Computed values

DFT (r2SCAN) gives La_Ta substitutional defect in amorphous Ir₄₅Ta₅₅ (avg. over sites) (remark: a learned potential made the glass) a La Bader charge of 0.91 e, a Bader volume of La of 18.5 Å³, a magnetic moment on La of 0 μ_B and a nearest-neighbor distance of La of 2.72 angstrom.
r²SCAN+rVV10 predicts that the band of the Hf-O stretch of O bonded to C and Hf (mixed with the skeletal bend at O bonded to C and Hf; rock of CH3 bonded to C; the higher in wavenumber of 2 such; one mode per cell) at the reacting site after the step O-H* + Hf(OEt)4 → O-Hf(OEt)3* + EtOH on α-cristobalite SiO2(101) with 4.9 single silanols per nm² (1.6 nm² cell) (remark: such values missed their lab check in r2SCAN+rVV10; the product may have lower forms) has a harmonic vibrational frequency of 554 cm^-1 and an ω_harm (D in place of H) of 503 cm^-1.
r²SCAN+rVV10 gives perovskite BaZrO₃ with 1 Zr replaced by Zn and 2 Ba by La in a supercell of 8 formula units (minimum-energy configuration among those examined, symmetry P1, at zero applied stress) (remark: not checked against measurements) a mean barium–ligand distance of 2.889 angstrom, a shortest bond distance involving barium of 2.637 angstrom, an effective coordination number of Ba of 10.2, a largest Ba displacement magnitude u_max from ideal positions of 0.14 angstrom, a mean lanthanum–ligand distance of 2.643 angstrom and a shortest bond distance involving lanthanum of 2.457 angstrom.
HSE06 on r²SCAN+rVV10 geometries gives ZrO₂ + 6.25 at.% Al + 6.25 at.% Ta (cation basis), orthorhombic Pbca, antipolar (in-plane cell vectors of the polar phase's (001) plane scaled by 0% biaxial strain, own orientation of lowest energy, one special quasi-random Zr₂₈Al₂Ta₂O₆₄ cell) (remark: not checked against measurements) an energy relative to the polar orthorhombic Pca2_1 film of 26.6 meV per formula unit.
ωB97M-V//ωB97X-D3(BJ) gives the gas-phase ligand exchange WH(O)F3 + BH3 → WH2(O)F2 + BH2F (remark: not checked against measurements) a singlet TS enthalpy at 298 K with respect to the isolated reactants (step 2 of 2) of -50.4 kJ/mol.
LAK on r²SCAN geometries gives a Zn atom (bonded to 4 O; 3.55 Å from the defect) at an O vacancy with one H 4.1 Å away (charge -1; as H on metal; the missing O was bonded to 2 Ga and 1 Zn; the metals nearest to the vacant site are In at 2.0 Å, In at 2.1 Å, In at 2.4 Å, Ga at 2.8 Å and Ga at 3.5 Å) in a-InGaZnO₄ (remark: such values missed their lab check; a learned potential made the glass; it may ionize in a larger cell; metals trap two of the electrons, and in HSE06 such forms are almost never as stable as charge +1) a ⁶⁷Zn quadrupole coupling constant (C_Q) of 25.2 MHz.
hybrid DFT (HSE06) predicts that F at an O vacancy near the interface of SiO₂ with the polar faces of 4H-SiC (0.7 Å into a-SiO₂ from interface 2 (a-SiO₂ on C-face (000-1) 4H-SiC)) (remark: one site in one model; its depth differs with its charge; this method missed its lab check) has a thermodynamic transition level ε(0/-1) relative to the 4H-SiC valence band maximum of 1.80 eV.
DFT (LDA) predicts that the Ruddlesden-Popper phase Sr₄Ti₃O₁₀ with 1 La-for-Sr and 1 Na-for-Sr substitutions per 2 formula units (lowest-energy arrangement found, stress-free, space group P1, axes of the ideal Ruddlesden-Popper cell with a ≤ b) (remark: the same calculation in r2SCAN+rVV10 missed its lab check; the Ruddlesden-Popper cell can't hold tilts that may lower it; the cell is polar, so this may be a frozen ferroelectric's response) has a soft-mode frequency ωs in the a direction of 111 cm^-1, a soft-mode frequency along the b axis of 108 cm^-1, a wavenumber of the soft transverse optical phonon polarised along c of 351 cm^-1, a fractional soft-mode contribution to ε_ion along a of 0.15, a soft-mode share of the b-axis lattice permittivity of 0.16 and a fraction of the c-axis ionic permittivity due to the soft mode of 0.38.
DFT (r2SCAN) predicts that Cr_Ta at the (112) CTB in cubic Ta (Im-3m) (after a lateral shift from the ideal structure) (remark: not checked against measurements; the reference site may not be converged) has an E_seg at the site nearest the fault plane, negative for binding of 0.010 eV.
harmonic transition-state theory on RPBE//rev-vdW-DF2 predicts that the reaction Hf(N(CH3)2)2Cp(NH)* + H* → Hf(N(CH3)2)Cp(NH)* + HN(CH3)2* on Hf/N-terminated HfN(100) (remark: the barrier may be far too high, as the path may not begin at the reactant's lowest pose) has a log10 of the forward reaction rate per site in s⁻¹ at unit coverages and 200 °C of -7.7, a log10 of the forward reaction rate per site in s⁻¹ at unit coverages and 300 °C of -4.1, a log10 of the forward reaction rate per site in s⁻¹ at unit coverages and 400 °C of -1.5 and a log₁₀(k_−1/s⁻¹), reverse step, per site with θ = 1 for each reacting adsorbate, T = 300 °C of -4.7.
DFT (r2SCAN) predicts that the 16 O atoms (those within 4 Å of the defect) at an O vacancy holding one H (charge -1; as H on metal; the missing O was bonded to 1 In, 1 Ga and 1 Zn; nearest metals Zn at 1.5 Å, Ga at 1.8 Å, In at 2.0 Å, Ga at 2.7 Å and Zn at 3.5 Å) in amorphous In-Ga-Zn oxide (In:Ga:Zn = 2:1:1) (remark: not checked against measurements; a learned potential made the glass; the structure isn't a minimum in HSE06; it may ionize in a larger cell; metals trap two of the electrons, and in HSE06 such forms are almost never as stable as charge +1; without the cell's charged background, about 0.2 eV higher per unit of positive charge) has a mean initial-state ΔEB(O 1s) relative to the same atoms with no defect of -0.14 eV.
r²SCAN+rVV10 gives the reaction O-H* + SiH3(NiPr2) → O-SiH3* + HNiPr2 (first ligand exchange) on m-HfO₂(-111) carrying 2.3 terminal OH/nm², 2.3 bridging OH/nm² and 2.3 H₂O/nm² (surface cell area 1.31 nm²) a Si-O internuclear distance across the new bond in the optimized product structure of 1.66 angstrom.
r²SCAN + T-matrix and Boltzmann transport gives an Asᵢ center in wurtzite BeO (P6₃mc) (defect charge +3, conc. 1E20 cm-3, w/o free-carrier scattering, directional avg.) (remark: this method missed its lab check on dopants that give free carriers; the defect's scattering is probably a little low) a lattice contribution to the thermal conductivity at 200 K of 115 W/m-K, a lattice contribution to the thermal conductivity at 400 K of 80.0 W/m-K and a lattice contribution to the thermal conductivity at 600 K of 64.4 W/m-K.
RPBE//rev-vdW-DF2 gives (CH₃)₂NNH₂ on (CH₃)₃CN-precovered Mo(110) (2.9 (CH₃)₃CN/nm²) (1.75 nm² surface supercell) (remark: the same calculation in rev-vdW-DF2 missed its lab check on clean surfaces; the clean surface's cell may differ in width) a change in adsorbate binding energy from the clean surface (positive = weakened, negative = strengthened) of 1.66 eV.
PBE0-D3(BJ)/SMD//B3LYP-D4 gives the conversion of CH₃C(O)OOH and SiF₃(CH₂SiH₃) to CH₃COOH and SiF₃(OCH₂SiH₃) in an aqueous medium (in pure water, 1 M undissociated molecules, continuum solvation only) (remark: checked against only a few measurements) a change in Gibbs energy on reaction at 25 °C of -283.9 kJ/mol.
DFT (r2SCAN) predicts that vacancy-mediated In diffusion in hexagonal AlTi₂N (P6₃/mmc) (replacing aluminum, with an aluminum-site vacancy as its partner) has a Bader charge of In in the lowest-energy configuration of -1.19 e, a magnetic moment of In in the lowest-energy state of 0.01 μ_B, a relaxation volume in the lowest-energy state of 4.9 Å³, a shortest In-Ti distance in the lowest-energy state of 2.82 angstrom and a shortest In-Al distance in the lowest-energy state of 2.98 angstrom.
r²SCAN+rVV10 gives a C atom (bonded to H, 2 C and Hf; one of 5 alike) of intact adsorbed HfCp(NMe2)3 on TiO₂(001) (anatase, hydroxylated, terminal OH at 4.7 nm⁻²) (adsorbed at an areal density of 0.78/nm²) (remark: the real surface's full reconstruction is left out; at best metastable, as a reacted form is lower) a bond length d(C-H) of 1.08 angstrom, a carbon–carbon bond length of 1.42 angstrom, a bond length d(C-Hf) of 2.48 angstrom and a vertical position with respect to the top non-H surface atom prior to adsorption of 3.1 angstrom.
DD-r²SCAN predicts that Al on Si's site next to Si on N's site in beta-Si3N4 (P63/m) (on the N site with 3 Si neighbours at a mean 1.74 Å, net spin 0 μB at charge 0 and 1 μB at charge -1, in a metastable form at charge 0) (remark: a lower electronic state was found; one charge is never the lowest (negative U); the pair isn't bound at some charges; such values missed their lab check) has a 0 K emission peak width (FWHM) for capture of a CBM electron by the 0 charge state of 0.62 eV and a FWHM at 0 K of the luminescence from hole capture by a centre of charge -1 of 0.55 eV.
PBEsol on r²SCAN+rVV10 geometries predicts that the Pt(111)/wz-Al₀.₆₇Sc₀.₃₃N(0001)/Pt(111) heterostructure under short-circuit conditions (8 cation planes thick, ordered alloy with zigzag chains of the rarer cation, fcc Pt strained to fit the film, abrupt single-domain model, polarized from bottom to top, with one added N atom in the layer of cation plane 2 from the bottom, one per 55 Å², neutral cell) (remark: not checked against measurements) has an E_f of the added N vs. N₂ at 0 K (uncorrected) of 2.46 eV.
LC-ωPBE-D3(BJ)/SMD//B3LYP-D4 gives the aqueous SnF₃-OSn(OH)₃ + H₂O₂ reaction (Sn–O cleaved, etchant O–O bond preserved, SnO₂ cluster model) (3 additional explicit H₂O, etchant at 1 mol L⁻¹, path starting with binding of the new group at the metal center) (remark: this method missed its lab check; the change with temperature is unreliable; the metal has fewer neighbors than in many solids, so may react far more easily than its film; the metal may hold too few waters; ωB97M-V's barriers on metals are below measured ones; forms with a further bridge, which can be much lower, were left out) a log₁₀(k_TST/s⁻¹) per bond (80 °C, [etchant] = 1 M) of 3.7.
hybrid DFT (HSE06) gives Cd on Si's site in zinc-blende SiGe (F-43m) (an ordered alloy, charge -1, spin 1/2, about Cs symmetry, nucleus: Si with 4 Ge at 2.40 Å, 5.95 Å from the atom with the most spin, mean of 2 alike) (remark: sensitive to the k-mesh; the isotropic part lacks core polarization) a ²⁹Si isotropic hyperfine coupling constant of -7.71 MHz and an axial spin-dipolar term b of the ²⁹Si A-tensor (A∥ = a_iso + 2b) of -2.23 MHz.
r²SCAN ΔSCF gives F on O's site next to Y on Hf's site in HfSiO4 (I41/amd) (charge 0, atom: F with 1 Si at 1.66 Å, 1 Y at 2.32 Å and 1 Hf at 2.47 Å, part of the defect) (remark: such values missed their lab check, which had only other elements) a F 1s core-level binding energy shift relative to substitutional F on the O site in charge state +1 of -0.35 eV, an initial-state F 1s binding-energy shift with respect to the F_O defect with charge +1 of -0.45 eV and a core-hole screening contribution to the F 1s binding-energy shift with respect to substitutional F_O with charge +1 of 0.10 eV.
DFT (r2SCAN) predicts that an Al_Si-Ga_Si pair in Si (net magnetization 0 μB (q = 0), 1 μB (q = -1)) has a mass-weighted structural difference ΔQ = (Σ mi ΔR_i²)^½ between charge states 0 and -1 of 1.44 amu^½ Å and a largest atomic displacement between the 0 and -1 charge states of 0.12 angstrom.
hybrid DFT (HSE06) predicts that the Hf_Si substitutional defect near the interface of Hf₀.₅Zr₀.₅O₂(100) in its orthorhombic phase on amorphous SiO₂ (d = 2.1 Å from interface 2 into a-SiO₂, local coordination 4 × O) (remark: one site in one model; shallow levels aren't counted; includes a wider rearrangement of the stack; a more oxidized form may be more stable; its depth differs with its charge) has a lowest-formation-energy charge state at the VBM of orthorhombic Hf₀.₅Zr₀.₅O₂ of 4 e and a stable charge state with the Fermi level at the CBM of orthorhombic Hf₀.₅Zr₀.₅O₂ of 0.00 e.
rev-vdW-DF2 gives CO adsorbed on bare WC(0001), ending in W (coverage 1.14 per nm², intact) (remark: the same calculation in r2SCAN+rVV10 missed its lab check) an E_slab+ads − E_slab − E_ads,free of -1.86 eV.
HSE06 on r²SCAN geometries gives a Ga atom (neighbours O at 1.90, 1.92, 1.93, 1.97 and 2.00 Å; nearest metal Zn at 2.96 Å; 3.78 Å from the defect) at an O vacancy (charge +2; the missing O was bonded to 2 Ga and 1 Zn; nearest metals Zn at 1.7 Å, Ga at 2.2 Å, Ga at 2.6 Å, Ga at 3.1 Å and Zn at 3.1 Å) in amorphous Ga-Zn oxide (Ga:Zn = 2:1) (remark: such values missed their lab check; a learned potential made the glass; includes a lasting rearrangement of the glass) a C_Q(⁷¹Ga) of 17.7 MHz and an EFG asymmetry parameter η of 0.80.
DD-PBE0 gives substitutional F at the O site in a-InGaZnO with In:Ga:Zn = 3:1:1 (original O-site coordination: 1 Ga + 3 In at 2.00, 2.19, 2.32 and 2.34 Å, respectively) (remark: a learned potential made the glass; not checked against measurements; one site in one model) a Fermi level, counted upwards from the conduction band minimum, at which the ion takes two electrons and parts into a neutral O vacancy and a distant ion (charge +1) of 1.10 eV.
PBEsol on r²SCAN geometries gives vacancy-mediated Fe diffusion in hexagonal Zr (P6₃/mmc) (replacing zirconium, with a zirconium-site vacancy as its partner) (remark: the same calculation in r2SCAN missed its lab check on differences between solutes) an activation energy of diffusion with equilibrium vacancies of 2.84 eV and an extrinsic diffusion activation energy (fixed vacancy concentration) of 0.66 eV.
ωB97M-V/SMD//B3LYP-D4 predicts that the aqueous reaction C6H16Si4 (SMILES C1[SiH]2C[SiH]3C[SiH]1C[SiH](C2)C3) + H2O → C6H18OSi4 (SMILES C[SiH]1C[SiH]2C[SiH](O)C[SiH](C1)C2) (in pure water, 1 M undissociated molecules, continuum solvation only) (remark: checked against only a few measurements) has a change in Gibbs energy on reaction at 25 °C of -55.0 kJ/mol and an electronic energy of reaction of -80.0 kJ/mol.
RPBE//rev-vdW-DF2 gives SiH₃CH₃* ⟶ CH₃* + SiH₃* on Ni/Si-terminated NiSi(111) with a Cp areal density of 1.9 per nm² (1.54 nm² surface supercell) (remark: an adsorbed state may be short-lived; only an estimate, as no saddle converged) an activation barrier relative to the adsorbed reactant of 1.31 eV.
PBEsol on r²SCAN geometries predicts that solute Re atoms in cubic TaC (Fm-3m) (element-rich limits at μi = μi(pure element) or where a vacancy formation energy reaches zero, other compounds neglected) (remark: not checked against measurements) has a Q_int (equilibrium, Ta-rich, from the most stable site) of 9.71 eV and a Q_int (equilibrium, C-rich, from the most stable site) of 10.14 eV.
LAK on r²SCAN geometries gives an O atom (bonded to 3 In and 1 Ga; 3.27 Å from the defect) at an O vacancy holding one H (charge -1; as H on metal; the missing O was bonded to 4 In; nearest metals In at 1.7 Å, In at 2.3 Å, In at 2.4 Å, In at 2.7 Å and In at 3.2 Å) in amorphous In-Ga-O with In:Ga = 3:1 (remark: such values missed their lab check; a learned potential made the glass; it may ionize in a larger cell; metals trap two of the electrons, and in HSE06 such forms are almost never as stable as charge +1) a NQCC C_Q for ¹⁷O of -3.24 MHz.